{"compound": "BaAu₂P₄", "space_group": "Fddd", "system": "S substitutional on P (S_P)", "method": "r2SCAN with HSE06 band edges", "(+1/0) defect level above the top of the valence band [eV]": 0.67, "(+1/0) defect level below the bottom of the conduction band [eV]": 0.01}
{"compound": "Ca6Ir2Ag", "space_group": "Immm", "system": "neutral Ca vacancy, site 8m at 0.3 0 0.25, Ca-rich", "method": "r²SCAN", "formation energy E_f [eV]": 1.51}
{"compound": "diamond cubic silicon", "space_group": "Fd3̄m", "system": "As–vacancy pair (E center) (As_Si–V_Si)", "method": "HSE", "remark": "the host may rearrange around v_Si(-2)", "Eb (Fermi energy at the conduction band edge, > 0 is attractive) [eV]": 1.57}
{"compound": "Ca₄GeN₄", "space_group": "P2₁/c", "system": "N vacancy (V_N), Wyckoff position 4e at (0.09, 0.75, 0.51)", "method": "r2SCAN with HSE06 band edges", "remark": "further charges may be stable", "300 K emission peak width (FWHM) for capture of a CBM electron by the +2 charge state [eV]": 0.47}